Calculated properties

Within derived from AMSET without the carriers' screening of phonons (r²SCAN's bands fitted to HSE06's, with spin-orbit coupling), and from the phonons' Boltzmann equation (r²SCAN), Rb4Zn6Ga4SnSb12 [I-43m] (temperature: 300) is found to have a figure of merit zT at 600 K and optimal hole doping, with κl scaled from its 300 K value of 0.89.
Within r²SCAN+rVV10, Au2Zn3 [Cmcm] is found to have a charge-current spin polarization Pj (majority spin positive) of 0.00 %, a root mean square Fermi velocity of 12.29 10⁵ m/s, a lowest Drude plasma frequency in any crystal direction of 6.29 eV, a resistivity–MFP product of 11.2 10⁻¹⁶ Ω m², a product of bulk resistivity and mean free path along the most favourable axis of 8.8 10⁻¹⁶ Ω m² and a highest ρλ among the transport axes of 15.1 10⁻¹⁶ Ω m².
Ge2Po3 [R-3m] was studied in r2SCAN, where its average volume per atom equals 30 Å^3/atom.
Within r²SCAN with the coupling to phonons, Sc4Se3S [R-3m] (spin-orbit: if heavy) is found to have an electronic heat capacity coefficient calculated with r2SCAN, after any correction for spin-orbit interaction of 15.91 mJ/(mol K²).
Within r²SCAN, Reuss's bound at 300 K, rutile HfO2 [P42/mnm] is found to have a bulk modulus (Reuss bound) at 300 K calculated with r²SCAN of 219.1 GPa. As measured, HfO2 (PbCl2 type, Pnma) has a bulk modulus of 340 GPa.
Fe2Co2AlB4 [Immm] was studied in r2SCAN, where its average volume per atom equals 8 Å^3/atom.
MgV2N3 [P63/mcm] was studied in r2SCAN, where its formation energy per atom equals -1.2 eV per atom.
Within r2SCAN, a (112)-oriented surface of HfAl2Ge [I4/mmm] is found to have an electron work function of 4.3 eV.
ZnN2O2F4 [C2/m] was studied in HSE06, where its computed VBM–CBM gap equals 3.0 eV.
NaLi2Ca3Mg3SbAs2Te3 [P31m] was studied in r²SCAN with the gap of HSE06, with independent particles, where its n_max at 532 nm equals 3.08.
Within r²SCAN+U, FeGaRh2O6 [R3] is found to have a B0 of 230 GPa.
CaMo2O4 [Pnma] (temperature: 300) was studied in Boltzmann equation in PET-OMat, on a structure that the potential relaxed and DFT didn't, where its average lattice thermal conductivity at 300 K from the Boltzmann transport equation with a machine-learned potential equals 6.67 W/mK, its maximum directional lattice thermal conductivity κ_lat at T = 300 K (BTE with MLIP force constants) equals 12.02 W/mK, its min. principal κL (300 K, BTE, MLIP) equals 3.15 W/mK, its max-to-min anisotropy ratio of the phonon thermal conductivity at 300 K from BTE calculations with a machine-learned force field equals 3.82, its average lattice thermal conductivity without isotope scattering at 300 K from the Boltzmann transport equation with a machine-learned interatomic potential equals 6.80 W/mK and its average phonon broadening relative to mode frequency at 300 K from the BTE with a machine-learning force field equals 1.63 %.
Fe8Sn [R-3] was studied in r2SCAN, where its shear modulus μ equals 64 GPa and its E equals 170 GPa.
MgAl2HfN4 [Pc] was studied in r²SCAN, of the electrons alone, at long wavelengths, where its birefringence equals 0.082 and its refractive index equals 2.194.
Ag2CuVO4 [P1] was studied in r²SCAN+rVV10, where its computed smallest valence-to-conduction band separation at the same k-point equals 1.47 eV.
Mn3FeBi4 [P-3m1] was studied in r2SCAN, where its magnetic moment per atom equals 1.9 μB/atom.